Calculated properties

## unsupported (001) nanosheet comprising 6 cationic layers of orthorhombic Pca21-ZrO2, polar axis along c, 2 H2O adsorbed on each surface and 1 H⁺ transferred from the positive to the negative surface per 27 Å² cell
r2SCAN+rVV10 results
remark: not checked against measurements
⟨d_bond⟩ in cation layer 1 from the P+ face: 2.147 Å
⟨d_bond⟩ in cation layer 2 from the P+ face: 2.150 Å
⟨d_bond⟩ in cation layer 3 from the P+ face: 2.148 Å
⟨d_bond⟩ in cation layer 4 from the P+ face: 2.147 Å
⟨d_bond⟩ in cation layer 5 from the P+ face: 2.148 Å
⟨d_bond⟩ in cation layer 6 from the P+ face: 2.146 Å

## unsupported ultrathin film of rutile-phase GeO2 (P42/mnm) consisting of 5 cation planes parallel to (101), without adsorbed species
r2SCAN+rVV10 results
remark: not checked against measurements
⟨d_bond⟩ in cation layer 1 from the surface (both faces averaged): 1.814 Å
⟨d_bond⟩ in cation layer 2 from the surface (both faces averaged): 1.884 Å
⟨d_bond⟩ in cation layer 3 from the surface (both faces averaged): 1.890 Å